DFT results

At the r²SCAN level, a Ta-on-Ti substitution (next to 1 Al, 12 Fe and 3 Ti) in trigonal Ti₃Fe₈Al (P3m1, no. 156) (1 in 9) (remark: doubtful) shows an average DOS within approximately ±0.4 eV of the Fermi level of 0.582 states/eV per atom, a DOS spin polarization near E_F of -6.28 %, a net spin magnetization integrated over the cell of 42.81 μB and a maximum atom-resolved spin moment of 2.481 μB.
At the r²SCAN level, an Au-on-Pt substitution (site 2 of 3) in tetragonal Pt₃Al (P4/mbm, no. 127) (1 in 24) shows an average DOS within approximately ±0.4 eV of the Fermi level of 0.476 states/eV per atom.
At the r2SCAN+rVV10 level, neutral Co on the Nb site in rhombohedral Nb₂Co₃Cu (R3̄m, no. 166) (24-atom cell) (remark: doubtful: the cells may be in different spin or electronic states, so their differences needn't come from the stated change) shows an average DOS within approximately ±0.4 eV of the Fermi level of 0.911 states/eV per atom and a net spin magnetization integrated over the cell of 22.76 μB.
According to HSE, As at a substitutional site in Nb (niobium) (6.25% As) has an average DOS within approximately ±0.4 eV of the Fermi level of 0.931 states/eV per atom.
According to r2SCAN+D3(BJ)-ATM+SOC, ZrIrP (Pnma) has an average DOS within approximately ±0.4 eV of the Fermi level of 0.234 states/eV per atom.
At the DFT-LDA level, neutral H in an interstitial position in orthorhombic CoNi₃Ge₂Si₂ (Amm2, no. 38) (32-atom cell) shows an average DOS within approximately ±0.4 eV of the Fermi level of 0.246 states/eV per atom.
According to TM, tetragonal Cu₂SiTe₄ (P4̄2m, no. 111) has an average DOS within approximately ±0.4 eV of the Fermi level of 0.669 states/eV per atom.
According to r²SCAN, MnHg3Se4 (P-43m) has an average DOS within approximately ±0.4 eV of the Fermi level of 0.049 states/eV per atom, a DOS spin polarization near E_F of 85.84 % and a maximum atom-resolved spin moment of 4.373 μB.